DFT results

1. HfO2: polar orthorhombic HfO2 with 1 N added and 3 O removed, in charge state −1, structure e82ba4: PBEsol energy from the start -0.75 eV
2. Al2O3: α-Al2O3 with 1 O and 4 H added, in charge state +2, structure 0f4edf: PBEsol energy from the start -1.19 eV
3. Si: silicon with 3 O and 1 Si added, structure 39cb1b: DFT-r2SCAN energy from the start -1.93 eV
4. Ge: germanium with 1 B, 1 Sn and 2 H added, and 3 Ge removed, in charge state −1, structure 7a9817: PBEsol energy from the start -0.34 eV
5. GaN: GaN with 1 O added, and 1 Ga and 1 N removed, in charge state −1, structure 98d5ac: PBEsol energy from the start -1.26 eV
6. MoS2: monolayer MoS2 with 1 Ni and 3 O added, structure 9f0165: DFT-r2SCAN energy from the start -4.80 eV
7. BN: monolayer hexagonal BN with 1 C, 1 O and 1 H added, and 1 B and 2 N removed, structure e8d53d: PBEsol energy from the start -1.50 eV
8. SiO2: α-quartz with 1 Al, 1 C and 3 H added, and 2 Si removed, in charge state −1, structure bd6012: PBEsol energy from the start -0.04 eV
9. TiN: the TiN(001) surface with 1 N and 4 O added, structure 45e0b8: PBEsol energy from the start 0.39 eV
10. ZrO2: monoclinic ZrO2 with 1 C and 2 Si added, and 2 Zr removed, structure 2dfa61: PBEsol energy from the start -0.24 eV
11. In2O3: In2O3 with 3 O and 1 H added, in charge state −1, structure e63995: PBEsol energy from the start -0.39 eV
12. defect complex in GaAs obtained by removing 2 Ga and adding 1 As, 1 Zn and 1 H (q = −2, configuration 554200): PBEsol energy from the start -3.21 eV
13. MoSe2: monolayer MoSe2 with 3 H added and 2 Se removed, structure cd0c8e: DFT-r2SCAN energy from the start -0.06 eV
14. SiC: 4H-SiC with 3 Cl and 1 Si added, in charge state +2, structure d8e025: DFT-r2SCAN energy from the start 1.20 eV
15. Ru: the Ru(0001) surface with 2 O and 1 H added, structure d7c77b: DFT-r2SCAN energy from the start -0.94 eV
16. Cu: the Cu(111) surface with 1 Cu, 2 O and 1 S added, structure ee2a7a: PBEsol energy from the start -0.38 eV
17. MgO: MgO with 1 C, 2 O, 1 Ti and 1 H added, and 1 Mg removed, in charge state +1, structure bfb425: DFT-r2SCAN energy from the start -0.32 eV
18. MoTe2: monolayer MoTe2 with 3 Mo added, structure 31c1c0: DFT-r2SCAN energy from the start -0.78 eV